- Cu1 Ga3 Pd4 Y2 in P-4m2, neutral antisite Cu on the Ga sublattice (5-fold site), 40-atom simulation cell, with respect to the elemental phases: DFT (PBEsol) E_f 1.28 eV
- Hf3Cu4Si4 in C2/m, neutral H interstitial, 33-atom cell, from the pure elements: r2SCAN+D3(BJ)+SOC (remark: doubtful: it includes the strain energy of another functional's geometry) E_f 0.58 eV
- La5 Pb3 Se1 in P63/mcm, neutral Pb vacancy, 36-atom simulation cell, with respect to the elemental phases: hybrid DFT (HSE06) (remark: doubtful: it includes the strain energy of another functional's geometry) E_f 3.30 eV
- Cd2 Se1 Te5 Zn4 in P3m1, neutral Cd vacancy (site 1 of 2), 36-atom simulation cell, with respect to the elemental phases: DFT (r2SCAN) E_f 2.29 eV
- Ga6 P1 Sb5 in Pmm2, neutral native Sb interstitial, 24-atom simulation cell, with respect to the elemental phases: hybrid DFT (HSE06) (remark: doubtful: it includes the strain energy of another functional's geometry) E_f 3.68 eV
- Al1 Ti7 in Fm-3m, neutral antisite Al on the Ti sublattice (next to 2 Al and 10 Ti), titanium-rich, 32 atoms/cell: SCAN (remark: doubtful: it includes the strain energy of another functional's geometry) E_f -0.25 eV
- B1 Ga2 Ru2 Y1 in P4/mmm, neutral antisite B on the Ga sublattice, 24-atom simulation cell, with respect to the elemental phases: optB88-vdW (remark: doubtful: it includes the strain energy of another functional's geometry) E_f 0.86 eV
- Al1 As1 Ni5 in P4/mmm, neutral Ni vacancy (10-fold site), 28-atom simulation cell, with respect to the elemental phases: DFT (PBEsol) E_f 1.26 eV
- Ge1 Hf3 O8 in P2/m, neutral antisite Ge on the Hf sublattice (site 2 of 2), 24-atom simulation cell, with respect to the elemental phases: DFT (PBEsol) E_f 5.98 eV
- Ag1 Cu1 Fe2 O4 in P-6m2, neutral antisite Ag on the Fe sublattice, 32-atom simulation cell, with respect to the elemental phases: r2SCAN+rVV10 (remark: doubtful: it includes the strain energy of another functional's geometry) E_f 4.41 eV
- Fe1 In3 Pt12 in P4/mmm, neutral antisite In on the Pt sublattice (site 5 of 5), 32-atom simulation cell, with respect to the elemental phases: DFT (PBEsol) E_f -0.49 eV
- GaAl5 in P-3m1, neutral Ga-on-Al antisite (site 1 of 3), 24-atom cell, Ga-rich: DFT (r2SCAN) E_f 0.26 eV
- Ni1 Pt1 Si2 Ti2 in R3m, neutral Si vacancy (4-fold site), 24-atom simulation cell, with respect to the elemental phases: hybrid DFT (HSE06) (remark: doubtful: it includes the strain energy of another functional's geometry) E_f 4.32 eV
- Cd1 La1 Pd1 in P31m, neutral antisite Cd on the La sublattice, 27-atom simulation cell, with respect to the elemental phases: DFT (r2SCAN) E_f 1.59 eV
- Fe2 Ge7 Y3 in P2/m, neutral native Fe interstitial, 24-atom simulation cell, with respect to the elemental phases: hybrid DFT (HSE06) (remark: doubtful: it includes the strain energy of another functional's geometry) E_f -0.01 eV
- As2 Pd7 Te2 Zn1 in I4/mmm, neutral Pd vacancy (6-fold site), 24-atom simulation cell, with respect to the elemental phases: DFT (PBEsol) (remark: doubtful) E_f 1.75 eV
- Ca3 Pd2 in P4/mbm, neutral interstitial N atom, palladium-rich, 30 atoms/cell: DFT (r2SCAN) E_f -1.63 eV
- Ca1 Pt1 Sr1 in F-43m, neutral Ca vacancy, 48-atom simulation cell, with respect to the elemental phases: MACE-MPA-0 (machine-learned potential) E_f 0.54 eV
- Ga4 Pt3 Ru1 Y2 in P-4m2, neutral Ga vacancy (site 1 of 3), 30-atom simulation cell, with respect to the elemental phases: hybrid DFT (HSE06) (remark: doubtful: it includes the strain energy of another functional's geometry) E_f 1.66 eV
- Bi2 La1 Li2 Na1 in C2/m, neutral Na vacancy, 24-atom simulation cell, with respect to the elemental phases: BLYP (remark: doubtful: it includes the strain energy of another functional's geometry) E_f 0.71 eV
- Ti2W4CN5 in P3m1, neutral N vacancy (site 1 of 5), 48-atom cell, from the pure elements: DFT (PBEsol) E_f 0.42 eV
- Au3 Ba2 Si1 in Pmm2, neutral Si vacancy, 24-atom simulation cell, with respect to the elemental phases: MACE-MPA-0 (machine-learned potential) E_f 0.61 eV
- As2 Ga7 P1 Sb4 in Imm2, neutral Sb vacancy (site 4 of 4), 28-atom simulation cell, with respect to the elemental phases: MS-B86bl (remark: doubtful: it includes the strain energy of another functional's geometry) E_f 2.38 eV
- ordered Mg0.5Hg0.5Se in P21/m, neutral interstitial H atom, 32-atom simulation cell, with respect to the elemental phases: DFT (PBEsol) E_f 1.26 eV